Formula & Symmetry & System & Method & Result \\
\hline
(01-12)-oriented Ni1 Rh2 Y3 surface & P-3m1 & ISPIN = 1 & r2SCAN & surface energy γ 1.3 J m-2 \\
Ca1 N2 O2 Zr2 & Pnma & - & HSE06 & calculated E$_g$^dir 3.87 eV \\
F3 H1 Mn2 & P-3m1 & - & r2SCAN+U & formation enthalpy -2.2 eV atom⁻¹ \\
Ca3Si2O4(CN2)3 & P-31m & - & PBE0 & calculated E$_g$^dir 5.51 eV; ρ 2.33 g cm⁻³; decomposition energy ΔE$_d$ (compound minus competing phases) 85 meV/atom \\